one H atom on free-standing monolayer 1H-WS2 with one S vacancy in the upper face (where it lands from above) was studied in rev-vdW-DF2 on r2SCAN+rVV10 geometries, where its magnetic moment from the integrated net spin density equals 1 μB.

a Si dangling bond (backed by two Si and one Ge) near the interface of SiO2 on Si0.5Ge0.5(001) strained to Si (0.8 Å into the Si0.5Ge0.5 from interface 2) was studied in HSE06 hybrid DFT (remark: one site in one model), where its total spin moment in charge state -1 equals 0.00 μB, its shortest bond distance from the Si atom, to a neighboring Si, charge state -1 equals 2.399 Å and its IAO-based partial atomic charge on Si at total charge -1 equals -0.25 e.

an O vacancy with added 2 H near the interface of amorphous Al2O3 on amorphous In3GaZn2O8 (0.4 Å into the amorphous Al2O3 from interface 2) was studied in HSE06 hybrid DFT (remark: one site in one model), where its total spin moment in charge state +2 equals 0.00 μB.

an N dangling bond (backed by three Ga) with S in place of the N near the interface of Al2SiO5 on GaN(0001) (1.2 Å into the GaN from interface 2, the N face, (000-1), of GaN against Al2SiO5) was studied in HSE06 hybrid DFT (remark: one site in one model), where its total spin moment in charge state +1 equals 1 μB, its S–Ga bond length, the shortest bond of the S atom, in charge state +1 equals 2.228 Å, its IAO-based partial atomic charge on S at total charge +1 equals -0.15 e and its largest local magnetic moment by Hirshfeld analysis, on N, charge state +1 equals 0.73 μB.

Within HSE06 hybrid DFT, interstitial H near SiO$_{2}$ on Si-strained Si$_{0.75}$Ge$_{0.25}$(110) (depth of 5.2 Å in amorphous SiO$_{2}$ from interface 2, 1 O neighbor(s) in charge state +1, 1 Si neighbor(s) in charge state -1) (remark: one site in one model) is found to have a total spin moment in charge state 0 of 1 μB, an IAO-based partial atomic charge on H at total charge 0 of 0.00 e and a largest local magnetic moment by Hirshfeld analysis, on H, charge state 0 of 0.80 μB.

Within HSE06 hybrid DFT, an O vacancy with added Cl near the interface of amorphous Al2O3 on amorphous InGaZnO4 (2.0 Å into the amorphous Al2O3 from interface 1) (remark: one site in one model) is found to have a total spin moment in charge state +1 of 0.00 μB, a Cl–Al bond length, the shortest bond of the Cl atom, in charge state +1 of 2.178 Å and an IAO-based partial atomic charge on Cl at total charge +1 of -0.14 e.

the H interstitial near the SiO$_{2}$/Si(001) interface (model 2) (bonded to 2 Si (charge +1) or 1 Si (charge -1), 0.1 Å into Si from interface 2) was studied in HSE06 hybrid DFT (remark: one site in one model; its depth differs with its charge), where its total spin moment in charge state -1 equals 0.00 μB, its H–Si bond length, the shortest bond of the H atom, in charge state -1 equals 1.651 Å and its IAO-based partial atomic charge on H at total charge -1 equals -0.23 e.

Within HSE06 hybrid DFT, a single oxygen vacancy flanked by 2 N that substitute for 2 O, near the interface of amorphous HfO$_{2}$ on amorphous In$_{2}$O$_{3}$ (d$_{int}$ = 2.4 Å (in a-In$_{2}$O$_{3}$, from interface #1)) (remark: one site in one model) is found to have a total spin moment in charge state 0 of 0.00 μB.

H_i near the SiO$_{2}$/GaN interfaces (polar faces of GaN) (a-SiO$_{2}$ on N-face GaN(000$\bar{1}$), interface 2, 3.4 Å into the a-SiO$_{2}$, 1 O neighbours for q = +1, 1 Ga for q = -1) was studied in HSE06 hybrid DFT (remark: one site in one model), where its total spin moment in charge state -1 equals 0.00 μB, its H–Ga bond length, the shortest bond of the H atom, in charge state -1 equals 1.538 Å and its IAO-based partial atomic charge on H at total charge -1 equals -0.17 e.

Within HSE06 hybrid DFT, a C dangling bond (backed by three Si, a C adatom over a second-layer C) near the interface of SiO2 on the polar faces of 4H-SiC (model 2) (0.4 Å from interface 1 on the amorphous SiO$_{2}$ side, Si-face (0001) 4H-SiC/SiO$_{2}$ interface) (remark: one site in one model) is found to have a total spin moment in charge state -1 of 0.00 μB, a C–Si bond length, the shortest bond of the C atom, in charge state -1 of 2.016 Å and an IAO-based partial atomic charge on C at total charge -1 of -0.95 e.

Within r2SCAN meta-GGA, an added Ru atom in hydrogenated amorphous silicon carbide with 42% H (SiC:H) (for q = +1, averaged over cells with only the lowest-energy site of each counted) (remark: the glass is a bond-switching model) is found to have a spin moment of the whole cell (N↑ − N↓) of 1 μB.

h-BN (monolayer, free-standing), defect: Cr_N was studied in HSE06 hybrid DFT (remark: the spin is unsure; such sites, shapes and spins missed their lab check), where its M$_{tot}$ (spin only, q = +1) equals 4 μB.

Within r2SCAN meta-GGA, an added La atom in a-Si:H (H content 10 at.%) (for q = +1, averaged over cells with only the lowest-energy site of each counted) (remark: a learned potential made the glass) is found to have a spin moment of the whole cell (N↑ − N↓) of 0 μB.

a C dangling bond (backed by three Si) with N in place of the C near the interface of Al2O3 on 4H-SiC(0001) (1.1 Å deep in 4H-SiC, interface 2, C-face (000$\bar{1}$) 4H-SiC/Al$_{2}$O$_{3}$) was studied in HSE06 hybrid DFT (remark: one site in one model), where its total spin moment in charge state 0 equals 0.00 μB, its N–Si bond length, the shortest bond of the N atom, in charge state 0 equals 1.771 Å and its IAO-based partial atomic charge on N at total charge 0 equals -1.03 e.

Within r2SCAN+rVV10, free-standing monolayer 1H-MoS2 with two S vacancies, one in each face and as close as they can be (in a periodic sheet of 79 atoms) is found to have a magnetic moment from the integrated net spin density of 0.00 μB, a radius of the widest straight channel through the sheet (to the nuclei) of 1.73 Å and a largest displacement of an atom as the defect relaxes of 0.19 Å.

B interstitial inside the layer of free-standing monolayer 2H-MoSe$_{2}$ was studied in HSE06 hybrid DFT (remark: such sites, shapes and spins missed their lab check), where its M$_{tot}$ (spin only, q = -1) equals 0.0 μB, its nearest-neighbor B–Mo distance in charge state -1 equals 2.14 Å and its Bader net charge on boron in charge state -1 equals 0.07 e.